Simulation summary

| formula | symmetry | theory | result |
|---|---|---|---|
| (100)-oriented CoFe3Ga surface | Cm | DFT-r2SCAN | hydrogen adsorption energy calculated with the r²SCAN functional -0.59 eV; nitrogen adsorption energy calculated with the r²SCAN functional -0.69 eV; E_ads(H) − E_ads(N) (r2SCAN) 0.098 eV |
| In3O5Rb | Pnma | DFT-r2SCAN | cell volume per atom 15.2 Å3/atom |
| OsSbTe | P21/c | r2SCAN+rVV10 | energy cost of the most favourable interchange of two atoms of different species 0.06 eV |
| (112)-oriented CrCuNi6 surface | P4/mmm | RPBE | ΔE_H (RPBE) -0.49 eV; DFT-RPBE CH3 adsorption energy 0.56 eV; energy of adsorption of H minus that of CH3 using the Hammer–Hansen–Nørskov revised PBE (RPBE) functional -1.06 eV |
| Hg2SnSiP4 | I-4 | DFT-r2SCAN | magnetic moment 0.00 μB per atom |
| Mg7Fe(O2)8 | R-3 | DFT-r2SCAN | density ρ 3.52 g/cm^3; signed distance to the hull of all other phases (positive above) 207 meV per atom; crystal binding energy relative to isolated atoms 4.31 eV/atom |
| SiSe | Cmc21 | the study of doping limits (r2SCAN+rVV10, against HSE06's band edges) | n-type doping limit below the CBM -0.305 eV; VBM-referenced Fermi energy at the hole-doping limit -1.34 eV |
| Cd2O4Ti | Fd-3m | DFT-r2SCAN | density ρ 6.15 g/cm^3; signed distance to the hull of all other phases (positive above) 50 meV per atom; crystal binding energy relative to isolated atoms 4.71 eV/atom |